formula	symmetry	case	functional	remark	result
gas-phase dissociation ZnEt → Zn + C2H5	-	-	r2SCAN-D4//ωB97X-D3(BJ)	not checked against measurements	bond dissociation energy at 0 K 0.48 eV
HfSi2	Cmcm	randomly placed Hf vacancies, 5.9 per 100 lattice sites, or 18% of the Hf sites	DFT-PBEsol	-	density 7.33 g/cm³; volume change from the perfect crystal with as many sites (uncertain by 0.5 points or more) -3.5 %
gas-phase reaction SnMe3(OMe) → SnHMe3 + HCHO	-	-	ωB97M(2)//PBE0-D3(BJ)	not checked against measurements	reaction enthalpy at 298 K 116.4 kJ/mol
B in place of one Si atom in the top plane of the Si/Ti-terminated C54-TiSi2(131) surface	-	a < b < c setting, B relaxes off-site	r2SCAN+rVV10 on rescaled rev-vdW-DF2 geometries	the same calculation in rev-vdW-DF2 missed its lab check on pure metals	substitution energy (B taken from gaseous BH3 minus 3/2 H2, Si returned to solid Si) -0.18 eV; segregation energy (from the like site 4.6 Å deep, negative if this site is favored) -0.90 eV
surface dissociation step C2H5* + * → C2H4* + H* on N/Ti-terminated TiN(100)	-	-	rev-vdW-DF2	this method missed its lab check	activation barrier from the adsorbed reactant 1.22 eV
a-InGaZnO4	-	O atom (bonded to 1 In and 2 Ga; to 1 In, 2 Ga and 1 Zn without the defect; 2.75 Å from the defect) at an O vacancy holding one H (charge +1; as H on metal; the missing O was bonded to 1 In, 1 Ga and 1 Zn; nearest metals Zn at 1.9 Å, Ga at 2.0 Å, In at 2.2 Å, Ga at 2.6 Å and Ga at 2.9 Å)	DFT (r2SCAN)	not checked against measurements; a learned potential made the glass; without the cell's charged background, about 0.2 eV higher per unit of positive charge; with the core hole its sign may differ	initial-state O 1s binding-energy shift (relative to its element's mean in the defect-free film) 0.25 eV; initial-state O 1s binding-energy shift (relative to the same atom without the defect) 0.11 eV
tantalum arsenide (TaAs)	I41md	unsupported (100) film with a thickness of 1.72 nm, made, 10-layer slab	PBEsol on rescaled r2SCAN geometries	not checked against measurements	excess energy over the bulk crystal (0 K) 0.319 eV/atom; excess energy per nominal surface area (0 K) 2.57 J/m²
V_O near the Al2O3/Ge(001) interface	-	0.4 Å into the amorphous Al2O3 from interface 1, the upper (001) face of Ge against Al2O3, total charge 0, reaction: among the atoms of the O vacancy + H2, a step that breaks Ge-H, Ge-H and Al-O and forms Ge-H, Ge-H, Ge-O, O-Al, Al-O and Al-H	hybrid DFT (HSE06)	one path at one site in one model; not checked against measurements	reaction energy (final less initial state) 0.56 eV
an N vacancy near the interface of Si3N4 on the polar faces of Al0.25Ga0.75N	-	2.3 Å into the amorphous Si3N4 from interface 2, the N face, (000-1), of Al0.25Ga0.75N against Si3N4, at a site bonded to 3 Si, Fermi level at the VBM of Al0.25Ga0.75N, against N2 molecules	DFT (r2SCAN)	one site in one model; includes a wider rearrangement of the stack; not converged with the cell's size; not checked against measurements	formation energy (charge +3) -4.52 eV
COOH(ads) → CO(ads) + OH(ads) on Si-terminated t-WSi2(112)	-	-	rev-vdW-DF2	not checked against measurements	reaction energy (each species adsorbed separately) -0.78 eV
Sn on free-standing 1L h-BN with a single-ring hexavacancy	-	-	rev-vdW-DF2 on r2SCAN+rVV10 geometries	the same calculation in r2SCAN+rVV10 missed its lab check	binding energy (at its deepest site, against the free atom, positive if bound) 5.62 eV; energy relative to the free atom (at the transition state for passing through) -5.59 eV; energy relative to an adatom on the pristine sheet (at its deepest site) -5.11 eV; energy relative to an adatom on the pristine sheet (at the transition state for passing through) -5.07 eV
a-In–Ga–Zn–O with cation ratio In:Ga:Zn = 2:1:1	-	Zn atom (bonded to 5 O; 2.48 Å from the defect) at interstitial H (charge -1; as a hydroxyl; nearest metals Zn at 2.5 Å, Zn at 2.6 Å, Ga at 2.7 Å, In at 2.8 Å and Ga at 3.0 Å)	HSE06 on r2SCAN geometries	such values missed their lab check; a learned potential made the glass; the structure isn't a minimum in HSE06; metals trap two of the electrons, and in HSE06 such forms are almost never as stable as charge +1; includes a lasting rearrangement of the glass	quadrupole coupling C_Q of ⁶⁷Zn -26.0 MHz